TiSi₂(001) (Strukturbericht C54, clean surface), N atom (in C4H10N; bonded to 2 C, and to Si and Ti of the surface) of reacted Ta(NtBu)(NEt2)3 (split into C12H29N3Ta (on Si and Ti) and C4H10N (on Si and Ti)), coverage 0.64 per nm² / r2SCAN ΔSCF on r2SCAN+rVV10 geometries (remark: not checked against measurements; the thin slab distorts; the surface is metastable, as it has a lower form; other products may be lower) / core-level N 1s binding-energy shift (relative to N bonded to 2 C and Ta in gaseous Ta(NtBu)(NEt2)3, after adding the adsorbate-free surface's work function): -0.44 eV
bare NiSi(010), in the setting Pnma, whose b is the shortest axis, N atom (bonded to 2 C and Hf, and to Si of the surface; one of 2 alike) of intact adsorbed Hf(NMe2)4, coverage 0.44 per nm² / RPBE ΔSCF on r2SCAN+rVV10 geometries (remark: not checked against measurements; the thin slab distorts; the surface is metastable, as it has a lower form; partly dissociated, with a bond stretched by over 18%) / N 1s CLS (reference: N bonded to 2 C and Hf in gaseous Hf(NMe2)4, adsorbate-free surface WF added): 0.69 eV